Calculated properties

low-density a-InGaZnO4 (ρ = 5.24 g/cm³), Ga atom (neighbours O at 1.84, 1.86 and 1.89 Å; H at 1.53 Å; nearest metal Zn at 2.85 Å; 1.53 Å from the defect) at an O vacancy holding one H (charge -1; as H on metal; the missing O was bonded to 2 In and 1 Ga; nearest metals In at 1.6 Å, In at 2.0 Å, In at 2.9 Å, In at 3.5 Å and Ga at 3.5 Å) by r2SCAN ΔSCF (remark: not checked against measurements; a learned potential made the glass; metals trap two of the electrons, and in HSE06 such forms are almost never as stable as charge +1; without the cell's charged background, about 0.2 eV higher per unit of positive charge) => Ga 2p core-level binding energy shift relative to the Ga average in the defect-free film 0.30 eV